First-principles data

[rev-vdW-DF2] Al(CH3)Cl* on Co(0001) (remark: some starts fell apart, so it may be short-lived): shortest interfacial Al–Co bond, adsorbate Al to surface Co = 2.44 Å, shortest interfacial Cl–Co bond, adsorbate Cl to surface Co = 2.41 Å, Al–C bond length in the adsorbate = 1.95 Å, C–H bond length in the adsorbate = 1.10 Å, Al–Cl bond length in the adsorbate = 2.30 Å
[rev-vdW-DF2] aluminum amidinate Al(iPr-amd)(CH3)2 on the CoAl (110) surface terminated by aluminum and cobalt, iPr-amd: N,N'-diisopropylacetamidinate: shortest interfacial Al–Co bond, adsorbate Al to surface Co = 2.42 Å, nearest-neighbour distance from adsorbate Al to surface Al = 3.02 Å, shortest interfacial N–Co bond, adsorbate N to surface Co = 2.04 Å, shortest interfacial N–Al bond, adsorbate N to surface Al = 2.06 Å, length of the longest Al-C bond within the adsorbed species = 2.01 Å, longest C–C bond in the adsorbed species = 1.54 Å